DFT results

Cu3 O14 P4 [#14]
functional: HSE
theoretical E$_{g}$^dir: 0.35 eV

Ce2 S6 Ti1 Tl2 [#12]
functional: HSE
theoretical band gap E$_{g}$: 1.6 eV

La3Au2Ge4 [C2/m]
functional: r²SCAN
electronic density of states at the Fermi level N(E$_{F}$): 0.49 per eV per atom

perovskite NaNiF$_{3}$
functional: r²SCAN+U
mean combined spin moment of each Ni atom and the polarization it induces: 2 μ_B